compound  system  functional  remark  result
rearranged form of bare C54-TiSi2(001), after adsorbing 3.8 O per nm²  reaction O(g) → O(surface), 1.57 nm² cell  rev-vdW-DF2//r²SCAN+rVV10  not checked against measurements; a rebuilt layer, which a real surface needn't reach  mean reaction energy (from zero up to this coverage) -7.16 eV
the gas-phase oxidative addition NbHCp2 + CH3OH → NbH2(CH3O)Cp2  -  transition-state theory with Eckart tunneling on ωB97M-V//ωB97X-D3(BJ)  this method missed its lab check on rates; needs a change of spin, so may be far slower; may be far slower at low pressure  log10 of the reaction probability per collision (100 °C, singlet path, high-pressure limit) -10.1; log10 of the reaction probability per collision (200 °C, singlet path, high-pressure limit) -9.3; log10 of the reaction probability per collision (300 °C, singlet path, high-pressure limit) -8.8; log10 of the reaction probability per collision (400 °C, singlet path, high-pressure limit) -8.4
reaction Mo((CH3)3CN)2(N(CH3)2)2* → Mo((CH3)3CN)2(CH3NCH2)(N(CH3)2)* + H* on Mo(110) precovered with 2.3 (CH3)3CN per nm²  1.75 nm² surface supercell  harmonic transition-state theory on rev-vdW-DF2  this method missed its lab check on clean surfaces' barriers; may be too fast, as any rise to the separated fragments isn't counted  log10 of the forward rate constant in s⁻¹ (200 °C) 8.2; log10 of the forward rate constant in s⁻¹ (300 °C) 9.0; log10 of the forward rate constant in s⁻¹ (400 °C) 9.5
a-InGaZnO (In:Ga:Zn = 2:3:1)  Ga atom (bonded to 4 O; 2.82 Å from the defect) at interstitial H (charge +1; as a hydroxyl; nearest metals Ga at 2.5 Å, In at 2.6 Å, Zn at 2.7 Å, In at 2.8 Å and Ga at 2.8 Å)  r²SCAN  not checked against measurements; a learned potential made the glass; without the cell's charged background, about 0.2 eV higher per unit of positive charge; with the core hole its sign may differ  initial-state Ga 1s binding-energy shift (relative to its element's mean in the defect-free film) -0.03 eV; initial-state Ga 1s binding-energy shift (relative to the same atom without the defect) -0.03 eV